{"compound": "Rb3KI4", "space_group": "Cmmm", "method": "r2SCAN+D4", "static relative permittivity": 4.8}
{"compound": "NOClF4", "space_group": "I4cm", "system": "at 1.5 GPa", "method": "r2SCAN+D3(BJ)", "volume strain ε_V [%]": -5.637}